Calculated properties

- amorphous InGaZnO4 with a low mass density of 5.53 g cm⁻³, O atom (bonded to 2 In and 1 Zn; 3.94 Å from the defect) at interstitial H (charge +1; as a hydroxyl; nearest metals Zn at 2.5 Å, Ga at 2.7 Å, In at 2.8 Å, Zn at 2.9 Å and Zn at 3.0 Å): r²SCAN (remark: not checked against measurements; a learned potential made the glass; without the cell's charged background, about 0.2 eV higher per unit of positive charge; with the core hole its sign may differ) initial-state O 1s binding-energy shift (relative to its element's mean in the defect-free film) 0.00 eV, initial-state O 1s binding-energy shift (relative to the same atom without the defect) 0.17 eV